DFT results

Crystal	System	Method	Remark	ω_harm (intensity-weighted mean) [cm⁻¹]	Anharmonic wavenumber estimated from a Morse potential [cm⁻¹]	Harmonic freq. (deuterated, H → D) [cm⁻¹]
amorphous SiO2 slab bearing 4.1 OH per square nanometer of surface	band of the symmetric C-H stretch of CH3 bonded to O (3 modes per cell) at the reacting site before the step O-H* + O-Hf(OMe)3* → (O)2Hf(OMe)2* + MeOH (earlier: Hf(OMe)4 monomer binds at O-H and loses OMe as MeOH), A_cell = 1.5 nm²	r2SCAN+rVV10	such values missed their lab check in r2SCAN+rVV10; one small patch, and a learned potential made the glass	2982	2849	2134